Computed values

1. Ba3Ru2ZnO9 in P-3m1, no. 164, Rh_Ru center, 1 in 4: r2SCAN density of states within about 0.4 eV of the Fermi level 0.625 states/eV per atom
2. Ba2RaAl3Si3H3 in R3, no. 146: SCAN0 onset of strong absorption (10 per μm) 2.479 eV, reflectance at 589 nm 32.53 %, refractive index at 589 nm 3.655, extinction coefficient at 589 nm 0.000, refractive index at 193 nm 1.310, extinction coefficient at 193 nm 2.177
3. Ba2ZnSn in P21/m, no. 11: PBEsol lowest optical phonon at the zone centre (negative if imaginary) 34.81 cm⁻¹
4. ZrFePd4 in F-43m, no. 216: EAM (force field) Poisson's ratio (Hill average) 0.366, longitudinal speed of sound in a polycrystal 5.341 km/s, transverse speed of sound in a polycrystal 2.452 km/s, elastic Debye temperature 327.9 K
5. TiS in I41md, (100) surface, 11.2 Å film: HISS computed band gap 0.4 eV
6. Ca4Zn3In in I4/mmm, neutral Zn vacancy (site 2 of 2), 32-atom cell, from the pure elements: HSE06 (remark: doubtful: it includes the strain energy of another functional's geometry) defect formation energy 0.8 eV
7. ordered Ta0.5Nb0.5C in R3m, no. 160, V_Nb^0 center, 28-atom cell, from the pure elements: HSE06 (remark: doubtful: it includes the strain energy of another functional's geometry) defect formation energy 7.0 eV
8. Ti7PtC5 in Cm, far pair: GFN1-xTB (tight binding) (remark: doubtful: it includes the strain energy of another functional's geometry) interaction energy of the pair (negative for attraction) 1.656 eV
9. ZrCoGe in Pnma: r2SCAN density of states within about 0.4 eV of the Fermi level 0.667 states/eV per atom
10. Cs2NaVI6 in P-3m1, no. 164, Cs_i^0 center, 30-atom cell, from the pure elements: r²SCAN+D3(BJ)-ATM (remark: doubtful: it includes the strain energy of another functional's geometry) defect formation energy -2.4 eV
11. Sn4As3Se in Cmmm, no. 65: r2SCAN density of states within about 0.4 eV of the Fermi level 0.417 states/eV per atom
12. (001)-oriented CuBiO3 surface in P21/c, no. 14, 12.6 Å film: HSE06 electron affinity 4.4 eV
13. Li2Sb in P31c, no. 159, Cu_Li center (13-fold site), 1 in 36: r2SCAN lattice constant a 7.903 Å, lattice constant c 6.540 Å, mean distance from the doped site to its 13 nearest neighbours 3.029 Å, change in volume per atom -0.844 %
14. ordered Cd0.75Zn0.25Te in Pm, no. 6, Cd_Zn^0 center, 32-atom cell: r2SCAN computed widest gap near the Fermi level 1.276 eV, computed gap between filled and empty levels 1.276 eV
15. SrZnSi in P-6m2, no. 187: HSE06 computed band gap 0.0 eV
16. FeB-type TiSi in Pnma, Cd substituting for Si, 1 in 16: HSE06 substitution energy 2.9 eV
17. (10-10)-oriented CaPt2In surface in P63/mmc, no. 194, 11.8 Å film: PBEsol density of states within about 0.2 eV of the Fermi level 0.397 states/eV per atom
18. KZnAsO4 in C2, no. 5: r2SCAN volume 17 Å³/atom
19. HfZrB4 in P6/mmm, (11-20) surface, 7.9 Å film: BEEF-vdW computed band gap 0.0 eV
20. Sr2Rh4NiSb3 in P-4m2, neutral Sb vacancy (4-fold site), 30-atom cell: r²SCAN+rVV10 density of states within about 0.4 eV of the Fermi level 0.702 states/eV per atom, spin polarisation near the Fermi level -19.28 %, net spin moment of the cell 4.043 μB, largest spin moment on one atom 0.909 μB
21. alpha-Zn3V2O8, As_O center (4-fold site), 1 in 16: HISS computed gap between filled and empty levels 0.065 eV, net spin moment of the cell 1 μB, largest spin moment on one atom 0.412 μB
22. C15 Laves phase TaV2, Zn_V center, 1 in 16: PET-OMAD-S (machine-learned potential) substitution energy 0.3 eV
23. Mn2Ni5Si in Pbam, no. 55, Ni_Mn^0 center, 32-atom cell: HSE06 density of states within about 0.4 eV of the Fermi level 0.230 states/eV per atom, spin polarisation near the Fermi level 4.32 %, net spin moment of the cell 40.06 μB, largest spin moment on one atom 3.925 μB
24. LaScNi2Si2 in P-3m1, no. 164: PBEsol bulk modulus 118 GPa